Simulation summary

r2SCAN shifted to the HSE06 gap predicts that Lu2Ge2O7 in P-1, triclinic has an index of refraction at 589 nm along a principal axis tilted 34° from b of 1.88, a principal index of refraction at λ = 589 nm with vibration direction 40° from c of 1.89 and a real part of the refractive index at 589 nm with the electric field 46° off the a axis of 1.91. r2SCAN shifted to the HSE06 gap gives CsKRhF6 in P312 a no(589 nm) of 1.51 and a n (E ∥ c, λ = 589 nm) of 1.49.